Calculated properties

| Crystal | Symmetry | System | Method | Result |
|---|---|---|---|---|
| tetragonal Ge3Si2C | I-4m2, No. 119 | pressure: 5 GPa | DFT-r2SCAN | electronic DOS in a window of about ±0.2 eV centered on the Fermi energy 0.023 states/eV per atom |
| Tl4As3Bi | P-43m | - | GAM | electronic DOS in a window of about ±0.2 eV centered on the Fermi energy 0.216 states/eV per atom; G_H 12.00 GPa; isotropic Young's modulus in the Voigt–Reuss–Hill (VRH) scheme 31.09 GPa; c11 36.09 GPa; c12 19.94 GPa; c44 15.66 GPa |
| hexagonal VTaCN | P63mc, No. 186 | - | DFT-r2SCAN | electronic DOS in a window of about ±0.2 eV centered on the Fermi energy 0.407 states/eV per atom |
| triclinic LiSe8 | P-1, No. 2 | - | DFT-PBEsol | electronic DOS in a window of about ±0.2 eV centered on the Fermi energy 0.235 states/eV per atom |
| tetragonal Sn3CdSe4 | P4/mmm, No. 123 | +4.5% shear, axes [100] and [001] | DFT-HSE06 | electronic DOS in a window of about ±0.2 eV centered on the Fermi energy 0.048 states/eV per atom; energy relative to the unstrained structure 3.038 meV per atom; shear component of the stress tensor 0.816 GPa |
| tetragonal Zn2CuMg | I4/mmm, No. 139 | - | SCAN | electronic DOS in a window of about ±0.2 eV centered on the Fermi energy 0.218 states/eV per atom; average band velocity magnitude at E_F 11.27 10⁵ m/s |
| trigonal Al2InNAs2 | P3m1, No. 156 | - | DFT-HSE06 | electronic DOS in a window of about ±0.2 eV centered on the Fermi energy 0.067 states/eV per atom |
| trigonal Ti6O | P-31m, No. 162 | - | DFT (LDA) | electronic DOS in a window of about ±0.2 eV centered on the Fermi energy 0.790 states/eV per atom |